{"formula": "Co₄Pd", "sg": "R-3m", "xc": "MACE-MPA-0 (machine-learned potential)", "volume [Å³/atom]": 12.0}